First-principles data

the coherent interface of Rh(111) with Ru(0001), matched at 1:1 surface cells, rotated by 0°, Ru strained by -0.6% and -0.6% by r2SCAN meta-GGA (remark: an idealized interface) → lowest formation energy of an interfacial Rh vacancy (against bulk Rh) 1.78 eV, lowest formation energy of an interfacial Rh interstitial (against bulk Rh) 6.50 eV
the coincidence interface of Rh(111) with bcc Ta(110), matched at 6:5 surface cells, rotated by 19.5°, Ta strained by -0.4% and -2.4% by r2SCAN meta-GGA (remark: an idealized interface) → lowest formation energy of an interfacial Rh vacancy (against bulk Rh) 0.54 eV, lowest formation energy of an interfacial Rh interstitial (against bulk Rh) 5.57 eV
coincidence interface of Rh(111) with N-terminated TiN(111), 16:13 surface unit cells, twist angle 13.9°, in-plane strain in TiN of -0.4% and -0.4% by r2SCAN meta-GGA (remark: an idealized interface) → lowest formation energy of an interfacial Rh vacancy (against bulk Rh) 0.42 eV, lowest formation energy of an interfacial Rh interstitial (against bulk Rh) 4.10 eV